r²SCAN+rVV10 gives H2 on unpassivated TiN(100) (adsorbed without dissociation, 0.86/nm²) (remark: this method missed its lab check) an adsorption energy (negative if bound) of -0.17 eV.

r²SCAN+rVV10//rev-vdW-DF2 predicts that N2O on ethylbenzene-modified Ru(0001) (1.3 ethylbenzene molecules nm⁻²) (1.59 nm² cell, PhEt: ethylbenzene) (remark: the same calculation in rev-vdW-DF2 missed its lab check on clean surfaces) has an adsorption energy (negative if bound) of -1.66 eV.

optB86b-vdW gives a parallel bilayer of MoSe2 sliding from AbA BcB to AbA CaC stacking (at -1% biaxial strain, sites lettered from the bottom, anions in capitals) (remark: not checked against measurements) a lattice constant (fixed at the lone layer's with this strain) of 3.258 Å, a change in the electrostatic potential step (vacuum above minus below) of 96.8 mV, a switchable 2D polarization (half the magnitude of the change in the vertical dipole per area) of 0.429 pC/m, a 2D elastic constant C11 of one layer of 125.5 N/m and a 2D elastic constant C12 of one layer of 26.6 N/m.

harmonic transition-state theory on RPBE//rev-vdW-DF2 gives breakdown of SiBr(CH3)3 already adsorbed on molybdenum (110) into SiBr(CH3)2* and CH3* (remark: the path may rise further; only an estimate, as no saddle converged; further bonds break past the saddle) a log10 of the reaction probability per collision from the gas (300 °C) of -15.2.

HSE06 predicts that V_Ga–Sn_Ga in InGaZnO4 in P2/m, no. 10 (Ga and Zn ordered in rows, charge -1, spin 1/2, about C1 symmetry, nucleus: Zn with 4 O at 1.96 to 1.99 Å, 1.99 Å from the atom with the most spin) (remark: this charge is never the stable one; the isotropic part lacks core polarization) has a principal ⁶⁷Zn hyperfine value (smallest in size) of -14.2 MHz, a principal ⁶⁷Zn hyperfine value (middle in size) of -15.1 MHz and a principal ⁶⁷Zn hyperfine value (largest in size) of -18.5 MHz.

r2SCAN predicts that Ge diffusion along the Σ5 (310)[001] symmetric tilt grain boundary in fcc Cu (remark: this method missed its lab check) has a migration barrier of the pair of substitutional Ge and a vacancy on Cu sites (along [001]) of 0.69 eV, a migration barrier of the pair of substitutional Ge and a vacancy on Cu sites (along [1-30]) of 0.87 eV, a migration barrier of the Ge interstitial or interstitialcy (along [001]) of 0.51 eV and a migration barrier of the Ge interstitial or interstitialcy (along [1-30]) of 0.91 eV.

HSE06-D3(BJ)//r²SCAN+rVV10 predicts that the reaction Ge-H* + SiH3Cl → Ge-SiH2Cl* + H2 on dimerized Ge(100)-(2×1) surface saturated with one H atom per dimer atom (1.28 nm² periodic slab model) (remark: r2SCAN+rVV10 missed its lab check on barriers) has an activation barrier (from the adsorbed state) of 1.91 eV and a transition-state energy (relative to the separated reactants) of 1.51 eV.

rev-vdW-DF2 gives breakdown of CH3NH already adsorbed on rhodium (111) into CH3* and NH* a C-N distance in the transition state (breaking bond) of 1.92 Å, a magnitude of the transition state's imaginary frequency (rigid slab) of 565 cm-1, a net Bader charge on the adsorbate in the transition state of -0.32 e and a zero-point correction to the forward barrier of -0.11 eV.

optB88-vdW//rev-vdW-DF2 predicts that the Langmuir-Hinshelwood step hfac* + CH3OH* → Hhfac* + CH3O* on Ir(111) (Hhfac: hexafluoroacetylacetone (enol), hfac: hexafluoroacetylacetonate) (remark: the same calculation in rev-vdW-DF2 missed its lab check; a lower minimum lies just before the saddle; the top lies below the separated reactants or products) has an activation barrier from the separately adsorbed reactants of 0.01 eV.

ωB97M-V//ωB97X-D3(BJ) predicts that loss of F⁻ from gaseous SnF3⁻ to give SnF2 (remark: not checked against measurements) has a dissociation energy at 0 K of 3.37 eV.

PBEsol predicts that the band of the antisymmetric Si-C stretch of CH3 bonded to Si (mixed with the rock of CH3 bonded to Si; one mode per cell) at the reacting site after the step O-H* + SiMe3(NMe2) → O-SiMe3* + HNMe2 on hydroxylated wurtzite ZnO(0001) (5.6 bridging OH/nm²) (slab model with a cell area of 1.1 nm²) (remark: not checked against measurements; the slab has an unscreened polarization field; the product may have lower forms; rough, from few k-points) has an infrared intensity (per cell, summed over both in-plane directions) of 4.2 km/mol.

RPBE on r²SCAN geometries predicts that substitutional Ge on the W site in amorphous W2N (averaged over sites) (remark: not checked against measurements; a learned potential made the glass; sites were chosen for an easy hop of the host's atom) has a binding energy to a neighbouring W vacancy (positive if they attract) of 0.29 eV.

rev-vdW-DF2 gives solid Al2(OSiMe3)2Cl4 (2 formula units per primitive cell of the P21/c molecular crystal) a mean Al-Cl bond length of 2.116 Å, a mean Al-O bond length of 1.821 Å, a mean bridged Al-Al distance of 2.687 Å, a shortest intermolecular Cl-H contact of 2.80 Å, a shortest intermolecular Cl-C contact of 3.66 Å and a shortest intermolecular H-H contact of 2.54 Å.

transition-state theory on optB88-vdW//r²SCAN+rVV10 (no better than guessing on published processes) predicts that the initial uptake of tetraisopropoxohafnium after the inhibitor acetic acid (100 Pa; a full layer wherever it stays) on bare W(110) as against amorphous SiO2 with 4.1 × 10¹⁴ OH/cm² (precursor pressure of 10 Pa) (remark: r2SCAN+rVV10 missed its lab check on sticking probabilities; first steps on ideal surfaces, not a film's selectivity; one patch of a glass that a learned potential made; the slab has a lower form; this approach missed its lab check on selectivity; uptake on SiO2 is rough; uptake on W(110) is rough) has a log10 of the uptake rate on W(110) over that on SiO2 (150 °C) of -49.2.

r²SCAN with HSE06 band edges + a hydrogenic model with r²SCAN's band mass gives a Li_i center in wurtzite GaN in P63mc, no. 186 (remark: a lower state may be missing; the host's gap may be too narrow) a transition level above valence band (+1/0) of 3.19 eV and a transition level below conduction band (+1/0) of 0.03 eV.

LDA gives Nd-doped rutile TiO2 with 2 Nd replacing Ti and 1 O vacancy per 12 formula units (space group P1, lowest-energy configuration sampled, fully relaxed at zero pressure, a ≤ b in the parent rutile frame) (remark: not checked against measurements; the rutile cell is partly reconstructed; the rutile cell can't hold a distortion that may lower it; an anion lies between two sites, so this means little; the cell is polar, so this may be a frozen ferroelectric's response; undoped rutile TiO2 comes out much too soft; includes local shifts around the defects) an ionic polarization from formal charges of 23.4 μC/cm².

r2SCAN predicts that a Zn atom (bonded to 4 O; 2.33 Å from the defect) at interstitial H (charge -1; as a hydroxyl; nearest metals Zn at 2.3 Å, Zn at 2.5 Å, In at 2.7 Å, In at 2.9 Å and In at 2.9 Å) in amorphous In-Zn oxide (In:Zn = 2:1) (remark: not checked against measurements; a learned potential made the glass; it may ionize in a larger cell; metals trap two of the electrons, and in HSE06 such forms are almost never as stable as charge +1; includes a lasting rearrangement of the glass; without the cell's charged background, about 0.2 eV higher per unit of positive charge; with the core hole its sign may differ) has an initial-state Zn 1s binding-energy shift (relative to its element's mean in the defect-free film) of 0.13 eV and an initial-state Zn 1s binding-energy shift (relative to the same atom without the defect) of 0.21 eV.

HSE06-D3(BJ)//r²SCAN+rVV10 predicts that the reaction [C4H9S]* + MoO2Cl2 → Cl* + [C4H9S]MoO2Cl at a full inhibitor layer of butanethiol (bound by BuSH → C4H9S* + H*; 0.8 per nm²) on clean amorphous HfO2 (1.19 nm² periodic slab model) (remark: not checked against measurements; in the adsorbed product the ligand only bridges to the surface; one patch of a glass that a learned potential made) has a reaction energy (from the separated reactants to the adsorbed products) of -1.88 eV.

HSE06 on r²SCAN+rVV10 geometries gives Ce-substituted Pca2₁ HfO2, 6.25% of cation sites ((111) epitaxial film, biaxial strain of -2%, alloy modelled by one Hf30Ce2O64 SQS, spatially uniform switching where the spacer layers turn polar and the polar layers turn into spacers) (remark: not checked against measurements) a switching barrier of 38.4 meV per formula unit.

HSE06 gives F on O's site next to W on Hf's site in HfZrO4 in Pc (an ordered alloy, in its lowest form at each charge) (remark: not checked against measurements) a transition level above valence band (+1/0) of 4.45 eV, a pressure coefficient of the transition level's height above the valence band (+1/0) of 35 meV/GPa and a pressure coefficient of the transition level's depth below the conduction band (+1/0) of -24 meV/GPa.

DD-RSH-CAM predicts that a F_i center in As2Se3 in C2/m, no. 12 has a distance from the F atom to its nearest neighbour, As (charge +1) of 1.76 Å and a distance from the F atom to its nearest neighbour, As (charge -1) of 1.79 Å.

HSE06 + one-dimensional multiphonon theory gives a Hg_Zr center in baddeleyite (ZrO2) (M_tot = 0 μ_B at q = +2, M_tot = 1 μ_B at q = +1) (remark: the host also self-traps holes; such values missed their lab check badly, and real capture can be far faster) a direct multiphonon capture cross-section at 300 K (hole capture at charge +1) of 4.3e-18 cm², a direct multiphonon capture cross-section at 150 K (hole capture at charge +1) of 6.9e-19 cm², a direct multiphonon capture cross-section at 450 K (hole capture at charge +1) of 9.9e-18 cm², a direct multiphonon capture coefficient at 300 K (hole capture at charge +1) of 2.8e-11 cm³/s and an activation energy of the capture cross-section near 300 K (hole capture at charge +1) of 0.06 eV.

B3LYP-D4/C-PCM predicts that Si–O bond cleavage by H2O in the tin silicate cluster Si(OH)3-OSn(OH)3 in aqueous solution (pure water, 3 explicit water molecules added, via the associative pathway) (remark: this method missed its lab check; the metal has fewer neighbors than in many solids, so may react far more easily than its film; the metal may hold too few waters; forms with a further bridge, which can be much lower, were left out) has a Gibbs energy rise at 25 °C (between the two points that set ωB97M-V's barrier) of 82.8 kJ/mol.

r²SCAN-D4/SMD//B3LYP-D4 gives Ge–Ge bond cleavage in the SiGe cluster model GeH(SiH3)2-GeH3 by HF2⁻ in aqueous solution (3 additional explicit water molecules, 1 M etchant, direct pathway without adduct formation) (remark: this method missed its lab check; the change with temperature is unreliable; ωB97M-V's barriers for Ge and SiGe are far above those from measured etch rates) a log10 of the Eyring rate per bond in s⁻¹ (80 °C, 1 mol/L of etchant) of -13.3.

rev-vdW-DF2 gives the reaction CH2NH2* → CHNH2* + H* on Sc/Si-terminated ScSi(010) (axes c < a < b) (remark: not checked against measurements) a reaction energy (each species adsorbed separately) of 0.68 eV.

r2SCAN predicts that Si_Hf at the (0001) I2 stacking fault in Hf in P63/mmc, no. 194 has a distance from Si to its nearest atom (on the site nearest the fault plane) of 3.054 Å, a distance from Si to its nearest atom (far from the fault) of 3.04 Å and a relaxation volume (far from the fault) of -11.9 Å³.

r²SCAN+rVV10 predicts that Ga-doped wurtzite ZnO with Ga on 8.33% of cation sites and charge-compensating vacancies on 4.17% of cation sites (fully relaxed, single Zn42Ga4O48 SQS) has a mean Bader charge of Zn of 1.29 e, a mean Bader charge of Ga of 1.91 e and a mean Bader charge of O of -1.29 e.

ωB97M-V//ωB97X-D3(BJ) predicts that the gas-phase ion-pair formation e⁻ + SbH2I → SbH2⁺ + I⁻ + e⁻ (remark: not checked against measurements) has a thermochemical threshold energy at 0 K of 7.70 eV.

ωB97M-V/SMD//B3LYP-D4 predicts that the first intermediate in the aqueous cleavage of the Ga-P bond of GaCl2(H2O)-PH2 (a cluster model of GaP) by HCl (3 further explicit waters, etchant at 1 mol/L, its parts already together, a path on which the metal first binds the new group; at this point: with the bond whole and no new group other than water on the metal) has a Ga-P Wiberg bond order (bond to the leaving group) of 0.72, an intrinsic atomic orbital charge on the central Ga of 0.89 e and an intrinsic atomic orbital charge on the leaving P of 0.32 e.

PBE0-D3(BJ) predicts that the gas-phase reaction NbO(NEt2)3 → NbO(NEt2)2 + NEt2 has a Nb-N distance to the leaving ligand in the reactant of 2.001 Å, a total Wiberg-Mayer bond order to the leaving ligand of 0.93, a relaxed force constant of the bond that breaks of 302 N/m, a Bader charge on the leaving ligand in the reactant of -0.51 e and an electronic dissociation energy to unrelaxed fragments of 389 kJ/mol.

DD-PBE0 on HSE06 geometries predicts that P_C–N_C in 4H-SiC (4H polytype, charge +1, spin 1/2, on the hexagonal site of C and the hexagonal site of C, about C1 symmetry, nucleus: P with 4 Si at 2.15 to 2.20 Å, part of the defect, 2.2 Å from the atom with the most spin) (remark: sensitive to the k-mesh) has a net spin on the atom (in its Voronoi cell) of 0.015 electrons.

r²SCAN+rVV10 gives a shorted capacitor of tetragonal (P4mm) BaTiO3 (001) between SrO-ended SrRuO3(001) electrodes (17 cation planes thick, ending in TiO2, cubic perovskite SrRuO3 strained to fit the film, abrupt single-domain model, with Hf in place of all the outermost cations at its top interface, polarized toward the top interface, planes counted from the interface that the polarization points away from) (remark: not checked against measurements) an out-of-plane polar cation-anion offset in cation plane 7 of 0.09 Å, an out-of-plane polar cation-anion offset in cation plane 8 of 0.07 Å, an out-of-plane polar cation-anion offset in cation plane 9 of 0.09 Å, an out-of-plane polar cation-anion offset in cation plane 10 of 0.07 Å, an out-of-plane polar cation-anion offset in cation plane 11 of 0.09 Å and an out-of-plane polar cation-anion offset in cation plane 12 of 0.07 Å.